Computed values

Zr3CuP in Cmcm; r²SCAN; volume 19.7 Å³ per atom
ZrV₂Ru₃ in P4/mmm, tetragonal; r²SCAN; volume 14.8 Å³ per atom
YPt2Ge in P63/mmc; r²SCAN; volume 18.6 Å³ per atom
LaScCu₂O₄ in C2/m, monoclinic; GGA-PBEsol (remark: doubtful: it relaxed to a cell whose proportions differ from the given one's by over 8%); volume 15.2 Å³ per atom